Calculated properties

* pyrochlore Lu2Zr2O7: PBEsol effective mass of electrons 0.54 m₀